Calculations on RuNi2Ge3 in P4/mmm with AM05 yield an average DOS within approximately ±0.2 eV of the Fermi level of 0.321 states/eV per atom.